Calculated properties

r2SCAN+rVV10 run on AuI₂Rb₃ (Immm, No. 71), 197Au Mössbauer spectrum finished: quadrupole splitting (Au) = 0.12 mm/s, field gradient Vzz (Au) = 1.13 ×10²¹ V/m², field gradient's asymmetry (Au) = 0.19
r2SCAN+rVV10 run on Au₂BiLa (P6₃/mmc, No. 194), 197Au Mössbauer spectrum finished: quadrupole splitting (Au) = -0.98 mm/s, field gradient Vzz (Au) = -9.22 ×10²¹ V/m², field gradient's asymmetry (Au) = 0.00
r²SCAN run on MgIrGe (Pnma), 193Ir Mössbauer spectrum finished: quadrupole splitting (Ir) = 1.28 mm/s, field gradient Vzz (Ir) = 7.74 ×10²¹ V/m², field gradient's asymmetry (Ir) = 0.66
r²SCAN run on Au₂La₃ (C2/m, No. 12), 197Au Mössbauer spectrum finished: quadrupole splitting (Au) = 3.25 mm/s, field gradient Vzz (Au) = 29.4 ×10²¹ V/m², field gradient's asymmetry (Au) = 0.50
r²SCAN run on Au₂CaY₂ (P4/mbm, No. 127), 197Au Mössbauer spectrum finished: quadrupole splitting (Au) = -1.85 mm/s, field gradient Vzz (Au) = -16.4 ×10²¹ V/m², field gradient's asymmetry (Au) = 0.64
r²SCAN run on Al₄IrNiY₂ (Amm2, No. 38), 193Ir Mössbauer spectrum finished: quadrupole splitting (Ir) = -0.32 mm/s, field gradient Vzz (Ir) = -1.88 ×10²¹ V/m², field gradient's asymmetry (Ir) = 0.79
r²SCAN run on Ir₂Ta₅V (P-4m2, No. 115), 193Ir Mössbauer spectrum finished: quadrupole splitting (Ir) = 0.79 mm/s, field gradient Vzz (Ir) = 5.09 ×10²¹ V/m², field gradient's asymmetry (Ir) = 0.11
r²SCAN run on AuMoPd₂ (P4/mmm, No. 123), 197Au Mössbauer spectrum finished: quadrupole splitting (Au) = 1.12 mm/s, field gradient Vzz (Au) = 10.6 ×10²¹ V/m², field gradient's asymmetry (Au) = 0.00
r²SCAN run on AgAuIn₃PtY₃ (P-6, No. 174), 197Au Mössbauer spectrum finished: quadrupole splitting (Au) = 2.72 mm/s, field gradient Vzz (Au) = 25.6 ×10²¹ V/m², field gradient's asymmetry (Au) = 0.00
r2SCAN+rVV10 run on Au₂BaGeS₂Se₂ (C2, No. 5), 197Au Mössbauer spectrum finished: quadrupole splitting (Au) = -4.51 mm/s, field gradient Vzz (Au) = -42.5 ×10²¹ V/m², field gradient's asymmetry (Au) = 0.06
r²SCAN run on NbFeRuIr (Pmmm), 193Ir Mössbauer spectrum finished: quadrupole splitting (Ir) = 2.47 mm/s, field gradient Vzz (Ir) = 15.8 ×10²¹ V/m², field gradient's asymmetry (Ir) = 0.33
r²SCAN run on CaIr₂Ti (P4/mmm, No. 123), 193Ir Mössbauer spectrum finished: quadrupole splitting (Ir) = 2.11 mm/s, field gradient Vzz (Ir) = 13.7 ×10²¹ V/m², field gradient's asymmetry (Ir) = 0.00